DFT results

Compound & Symmetry & Functional & σ$_{abs}$/V for a small spherical nanoparticle in water at λ = 400–700 nm [μm²/μm³] & σ$_{abs}$/V for a small spherical nanoparticle in water at λ = 700–1350 nm [μm²/μm³] \\
\hline
Ba2Pt6InAl & R-3m & DFT (r2SCAN) & 17 & 4.6 \\